First-principles data

Within DD-RSH-CAM with spin-orbit coupling, monoclinic zinc tin fluoride (ZnSnF$_{4}$) in #15 is found to have a computed bandgap of 5.48 eV.
monoclinic copper tin sulfide (Cu$_{5}$Sn$_{2}$S$_{7}$) in #5 was studied in r2SCAN, where its density equals 4.74 g/cm^3, its energy relative to competing phases equals 2 meV/atom, its cohesive energy of the solid equals 3.77 eV per atom and its DOS(E$_{F}$) equals 0.37 per eV per atom.
Within r2SCAN, the (100) surface of Li4SrMg4 in I4/mmm is found to have a work function φ of 2.66 eV.
The (1 3 1) face of orthorhombic Co-Ni-Pt compound Co$_{2}$NiPt$_{3}$ in #65 was studied in r2SCAN, where its r²SCAN adsorption energy E$_{ads}$ of molecularly adsorbed CH$_{4}$ equals -0.08 eV.